DFT results

[r²SCAN] SnSe (I4/m), Sn-site Al, 1/12 substitution: substitution energy E_sub = -0.11 eV
[r²SCAN] Mg2RhNiSb2 (C2/c), Si substituting for Sb, 1 in 8: substitution energy E_sub = 0.16 eV
[r²SCAN] MoPtNi2 (Pnma), Au substituting for Pt, 1 in 8: substitution energy E_sub = 1.19 eV
[r²SCAN] Sc5Ge2Te2 (Cmce), Ge-site Sn, 1/8 substitution: substitution energy E_sub = 0.68 eV